With r2SCAN+rVV10, we obtain for the ZrNI bilayer a work of separation of 0.246 J/m², a shear stiffness of 14.1 GPa/nm and a gap between the layers' outermost nuclei of 3.172 Å.